HSE06 hybrid DFT predicts that trigonal Al2C2Ca [P-3m1] has a computed Eg (direct) of 2.787 eV.
PET-OMat-S (machine-learned potential) gives orthorhombic Al5N2PSb2 [Imm2] an E_form of -0.4 eV atom⁻¹.
r2SCAN meta-GGA gives monoclinic ordered LaZn1.5Hg1.5Si [C2] an E_form of -0.4 eV atom⁻¹.
r2SCAN meta-GGA predicts that monoclinic AlCaPt3Zn [P2/m] has a crystallographic density Dx of 11.31 g/cm³, a mean NN distance of 2.635 Å, a length of lattice vector a of 5.297 Å, a lattice constant b of 4.234 Å, a lattice parameter c of 5.308 Å and an angle between the a and c axes of the conventional cell of 117.7 deg.